DFT results

When a Ga atom (bonded to 4 O; 3.79 Å from the defect) at an O vacancy holding two H (charge +2; as one H on metal and a hydroxyl; the missing O was bonded to 2 Ga and 1 Zn; nearest metals Ga at 1.9 Å, Ga at 2.2 Å, Zn at 2.6 Å, Ga at 3.0 Å and Ga at 3.6 Å) in amorphous In-Ga-Zn-O (In:Ga:Zn = 1:4:1) is calculated with HSE06 on r2SCAN geometries (remark: such values missed their lab check; a learned potential made the glass), the quadrupole interaction constant C_Q of the ⁷¹Ga nucleus is -20.2 MHz.
When Hf(CH2)* → Hf* + CH2* on the Si-terminated HfSi(210) surface (b < c < a setting) is calculated with rev-vdW-DF2 (remark: this method missed its lab check), the energy barrier for the surface reaction from the adsorbed initial state is 0.87 eV.
We ran RPBE on a single In adatom on Mg(0001) (remark: the same calculation in r2SCAN+rVV10 missed its lab check on metal adatoms) and found that its energy of adsorption from the free atom (negative for stable adsorption) is -1.653 eV.
When a recoiling Al atom in aluminium nitride (AlN) (space group P63mc) (wurtzite, coordinated by 4 N, 192-atom supercell at 0 K, recoil direction about 3° from [0001] and 3° from the direction to a bonded neighbor, impact parameter 0.1 Å with the N atom 1.9 Å ahead) is calculated with r2SCAN molecular dynamics (remark: not checked against measurements; from the kinematics of one head-on collision with a free atom), the minimum incident Xe ion energy to transfer the threshold displacement energy (any surviving defect) is 180 eV and the knock-on threshold E_th (incident electron energy, any stable defect) is 731 keV.
We ran DFT-HSE06 on Pb on Mg's site in MgO (space group Fm-3m) (net spin 1 μB at charge +1 and 0 μB at charge 0) (remark: such values missed their lab check) and found that its relaxation energy in charge state +1, from the equilibrium geometry of charge state 0 is 1.15 eV, its Huang–Rhys S of the final charge state +1 after a vertical transition at the geometry of charge state 0 is 14, its effective vibrational energy ħΩ of the charge +1 state along the +1/0 configuration coordinate is 76 meV, its relaxation energy in charge state 0, from the equilibrium geometry of charge state +1 is 1.23 eV, its Huang–Rhys S of the final charge state 0 after a vertical transition at the geometry of charge state +1 is 15 and its effective vibrational energy ħΩ of the charge 0 state along the +1/0 configuration coordinate is 79 meV.
We ran rev-vdW-DF2 on Si-terminated C54-TiSi2(111) with one Ti atom 1.8 Å below the surface replaced by Ru (indices refer to a cell with a < b < c) (remark: the clean surface is partly reconstructed) and found that its distance between Ru and the closest Ti atom is 3.06 Å.
When the ligand transfer F* + CF3COOH → CF3COO* + HF, which hands CF3COO to a top Li atom (originally bonded to 5 F) on LiF(100) facet (surface unit cell of 1.18 nm²) is calculated with r2SCAN+rVV10 (remark: this method missed its lab check on barriers; a lower path may exist; no saddle was found; the barrier may be largely the molecule's release from another site; the ligand ends on another atom), the activation barrier relative to the adsorbed state is 0.97 eV.
When an O atom (bonded to 2 In and 2 Zn; 3.46 Å from the defect) at an O vacancy holding one H (charge -1; as H on metal; the missing O was bonded to 2 In and 2 Zn; nearest metals Zn at 1.7 Å, In at 1.8 Å, Zn at 2.0 Å, In at 2.4 Å and In at 3.5 Å) in amorphous In-Ga-Zn-O (In:Ga:Zn = 2:1:3) is calculated with LAK on r2SCAN geometries (remark: such values missed their lab check; a learned potential made the glass; it may ionize in a larger cell; metals trap two of the electrons, and in HSE06 such forms are almost never as stable as charge +1), the ¹⁷O quadrupole coupling constant (C_Q) is -0.75 MHz.
When the band of the rock of CH3 bonded to N (mixed with the antisymmetric N-C stretch of CH3 bonded to N; the 3rd highest in wavenumber of 3 such; 2 modes per cell) at the reacting site after the step SiMe3(NMe2) → SiMe3* + NMe2* on O/W(110) (2×1), 0.5 ML in threefold hollow sites (1.1 nm² supercell) is calculated with r2SCAN+rVV10 (remark: the product may have lower forms), the relative weight of the specified vibration in the band is 71 %.
We ran ωB97M-V//r2SCAN+rVV10 on Hf(NEtMe)4 adsorbed on hydroxylated monoclinic HfO2(-111), with 2.3 terminal OH, 2.3 bridging OH and 2.3 H2O per nm² (molecular adsorption, coverage 0.76 nm⁻²) (remark: not checked against measurements; at best metastable, as a reacted form is lower in r2SCAN+rVV10; a bond of the surface opens) and found that its adsorption energy E_ads (negative = exothermic) is -1.58 eV.
When the etch step COF2(g) → COF (on 1 N) + F (on 1 Si) (COF2 breaking its C-F bond) on bare (10-10) surface of β-Si3N4 (1.32 nm² supercell) is calculated with HSE06-D3(BJ)//r2SCAN+rVV10 (remark: not checked against measurements; a higher saddle may lie on the way; a lower path may exist), the activation barrier relative to the adsorbed reactants is 0.89 eV, the TS energy relative to isolated reactants is -0.06 eV and the reverse barrier height is 1.83 eV.
We ran DFT-HSE06 on aluminum at the yttrium position neighboring the oxygen self-interstitial in cubic yttrium sesquioxide (space group Ia-3) (charge +1, spin 1/2, on the Y site with 6 O at a mean 2.28 Å, about C1 symmetry, nucleus: Y with 6 O at 2.22 to 2.36 Å, 2.32 Å from the atom with the most spin) (remark: this charge is never the stable one) and found that its net unpaired spin inside the atomic Voronoi polyhedron is -0.007 electrons, its integrated s spin density inside the atomic PAW sphere is -0.001 electrons, its p-projected spin magnetization within the atom's PAW sphere is -0.004 electrons and its d contribution to the site's PAW-sphere spin magnetisation is -0.008 electrons.
We ran HSE06-D3(BJ)//r2SCAN+rVV10 on the etch step (*Ge)2(*GeH)GeH + N2O(g) → (*Ge)2GeH-O-*GeH + N2(g) (N2O inserting O into the Ge-Ge dimer bond) on (100) germanium with a 2×1 dimer reconstruction and every dimer atom singly H-terminated (1.28 nm² supercell) (remark: r2SCAN+rVV10 missed its lab check on barriers; a lower path may exist) and found that its activation barrier relative to the adsorbed reactants is 1.85 eV, its TS energy relative to isolated reactants is 1.69 eV, its reverse activation energy relative to the adsorbed products is 4.68 eV and its effective barrier (largest energy rise from an earlier to a later state along the pathway, including desorption) is 1.85 eV.
When H abstraction from CH3CH2I* forming CH2CH2I* and H* on Ir(111) functionalized with 3.1 acac per nm² (1.61 nm² cell, acac: acetylacetonate) is calculated with RPBE//rev-vdW-DF2 (remark: the layer has a lower arrangement that the search missed; the barrier may be too high, as the path starts above the reactants' lowest state; the layer rearranges into a higher form than its reference, and a lower one may exist; the search may have missed a lower arrangement of the layer; the reactant is unbound in this method, so this means little), the energy barrier for the surface reaction from the adsorbed initial state is 2.42 eV.
When vacancy-assisted lanthanum migration in AlOs (space group Pm-3m) (starting from La_Os + V_Os, lowest-energy pair with La moved to the Al site) is calculated with PBEsol on r2SCAN geometries (remark: not checked against measurements; the host rearranges differently round the pair and the lone vacancy), the solute–vacancy binding enthalpy at 0 K (positive when the pair is bound) is 0.53 eV.
We ran PBEsol on r2SCAN geometries on vacancy-assisted manganese migration in gold dialuminide (AuAl2) (space group Fm-3m) (Al-site species + V_Al pair, chemical-potential range cut off by elemental precipitation or spontaneous vacancies, stability against other compounds not imposed) (remark: the same calculation in r2SCAN missed its lab check; diffusion in real samples may be far faster) and found that its activation energy for diffusion including vacancy formation in the gold-rich limit is 2.19 eV and its activation energy for diffusion including vacancy formation in the aluminum-rich limit is 2.86 eV.
We ran HISS + one-dimensional multiphonon theory with HSE06 coupling on a phosphorus vacancy defect in 3C-gallium monophosphide (N↑ − N↓ equivalent to 0 μB at q = +3 and 1 μB at q = +2) (remark: one charge is never the lowest (negative U); such values missed their lab check badly, and real capture can be far faster) and found that its σ_p (direct multiphonon, 300 K, q = +2) is 4.2e-20 cm².
When a parallel bilayer of MoSi2N4 sliding from AbBcBbA BcCaCcB to AbBcBbA CaAbAaC stacking (under a vertical pressure of 4 GPa, sites lettered from the bottom, anions in capitals) is calculated with HSE06-D3(BJ) on r2SCAN+rVV10 geometries (remark: not checked against measurements), the change in electrostatic potential difference across the slab (vacuum above minus vacuum below) is -473.2 mV and the switchable 2D polarisation (half the magnitude of the change in vertical dipole per unit area) is 2.095 pC/m.
We ran rev-vdW-DF2 on CCHCHCHO on Pt(111) and found that its nearest-neighbour C_ads–Pt_surf distance is 1.97 Å, its nearest-neighbour O_ads–Pt_surf distance is 2.17 Å, its length of the longest C-C bond within the adsorbed species is 1.50 Å, its d_max(C-H) within the adsorbate is 1.11 Å and its C–O bond length in the adsorbate is 1.28 Å.
When a surface O atom (bonded to Mo of the adsorbate; 4.5 Å above the adsorbate-free surface's top heavy atom) beside reacted MoF6 (split into F5MoO (with O from the slab, on Zn) and F (on Zn)) on bare w-ZnO(10-10) (adsorbed at a surface density of 0.75 × 10¹⁴ per cm²) is calculated with HSE06 ΔSCF on r2SCAN+rVV10 geometries (remark: its lab check passed, but had no case like this; other products may be lower; less sure, as electrons probably drifted into a level that the hole pulls down), the E_B(O 1s) (adsorbate-free surface E_vac = 0, calibrated to one experimental line) is 537.55 eV and the O 1s binding energy shift relative to the substrate peak is 2.18 eV.
We ran ωB97M-V//ωB97X-D3(BJ) on the gas-phase protolysis Mo(N(CH3)2)4 + CH3CH(CH3)OH → Mo(CH3CH(CH3)O)(N(CH3)2)3 + HN(CH3)2 and found that its Eckart tunneling coefficient of the highest-lying transition state at 100 °C is 1.6, its Eckart tunneling coefficient of the highest-lying transition state at 200 °C is 1.3, its Eckart tunneling coefficient of the highest-lying transition state at 300 °C is 1.2 and its Eckart tunneling coefficient of the highest-lying transition state at 400 °C is 1.2.
When the reaction Co(iPr-dad)2* → Co(CH3CH(CH3)NCHCNCH(CH3)CH3)(iPr-dad)* + H* on Co/Si-terminated CoSi(100) precovered with 3.8 I per nm² (1.56 nm² cell, iPr-dad: 1,4-diisopropyl-1,4-diazabutadiene) is calculated with harmonic transition-state theory on optB88-vdW//rev-vdW-DF2 (remark: the same calculation in rev-vdW-DF2 missed its lab check on clean surfaces' barriers; the search may have missed a lower arrangement of the layer; may be too fast, as any rise to the separated fragments isn't counted), the log10 of the forward rate constant in s⁻¹ at 200 °C is 4.8, the log10 of the forward rate constant in s⁻¹ at 300 °C is 6.3 and the log10 of the forward rate constant in s⁻¹ at 400 °C is 7.4.
When the gas-phase dissociation TeMe(NiPr2) → TeMe + NiPr2 is calculated with r2SCAN-D4//ωB97X-D3(BJ) (remark: not checked against measurements), the bond dissociation energy at 0 K is 1.44 eV.
We ran HSE06 ΔSCF on r2SCAN+rVV10 geometries on a surface Al atom (bonded to 4 O and F, and to F of the adsorbate; 3.2 Å below the adsorbate-free surface's top heavy atom) beside reacted F2 (split into 2 × F (on Al)) on amorphous Al2O3 with 7.2 F per nm² (coverage 0.90 per nm²) (remark: its lab check passed, but had no case like this; one small patch, and a learned potential made the glass; the surface is metastable, as it has a lower form; other products may be lower) and found that its Al 2p3/2 binding energy shift relative to the substrate peak is -0.24 eV.